DFT results

Compound; Case; Functional; Remark; Ga 1s binding energy shift without final-state effects, relative to the Ga average in the defect-free film [eV]; Initial-state Ga 1s core-level binding energy shift relative to the same atom in the defect-free structure [eV]
low-density a-InGaZnO4 (ρ = 4.75 g/cm³); "Ga atom (bonded to 4 O; 3.14 Å from the defect) at interstitial H (charge -1; as a hydroxyl; nearest metals Zn at 2.6 Å, Zn at 2.6 Å, In at 2.7 Å, Ga at 2.8 Å and Ga at 3.1 Å)"; r2SCAN meta-GGA; "not checked against measurements; a learned potential made the glass; metals trap two of the electrons, and in HSE06 such forms are almost never as stable as charge +1; without the cell's charged background, about 0.2 eV higher per unit of positive charge; with the core hole its sign may differ"; -0.11; -0.01